Simulation summary

trigonal V₂Mn₃Ga (101̄2) [P3̄m1] was studied in DFT-r2SCAN, where its work function equals 4.53 eV.

rhombohedral La₂SnTe (101̄4) [R3̄m] was studied in DFT-r2SCAN, where its work function equals 3.62 eV.